WCr intermetallic in Imma / r2SCAN meta-GGA / lightness (L*): 81 / a* coordinate in CIELAB color space: 1 / b*: -1 / CIELAB chroma: 1
cerium plutonium oxide (CePu2O4) in Fd-3m / r2SCAN+U / lightness (L*): 50 / a* coordinate in CIELAB color space: 0.00 / b*: 7 / CIELAB chroma: 7
TiW3 in Immm / r2SCAN meta-GGA / lightness (L*): 80 / a* coordinate in CIELAB color space: 1 / b*: 3 / CIELAB chroma: 3
Sn2GeSe3 in Immm / r2SCAN+rVV10 / lightness (L*): 85 / a* coordinate in CIELAB color space: -4 / b*: 0.00 / CIELAB chroma: 4